EAM (force field) run on rhombohedral MoAl₅ in R3̄c finished: ΔE relative to P321 = 0.00 meV per atom